| Compound | Case | Method | Remark | Initial-state Zn 1s binding-energy shift (relative to its element's mean in the defect-free film) [eV] | Initial-state Zn 1s binding-energy shift (relative to the same atom without the defect) [eV] |
|---|---|---|---|---|---|
| gallium zinc oxide (amorphous, 1 Ga per 5 Zn) | Zn atom (bonded to 4 O; 3.64 Å from the defect) at interstitial H (charge -1; as H on metal; nearest metals Zn at 1.6 Å, Zn at 1.6 Å, Zn at 2.8 Å, Zn at 2.9 Å and Zn at 3.2 Å) | r2SCAN | not checked against measurements; a learned potential made the glass; usually not the lowest form at this charge; includes a lasting rearrangement of the glass; without the cell's charged background, about 0.2 eV higher per unit of positive charge; with the core hole its sign may differ | 0.43 | 0.13 |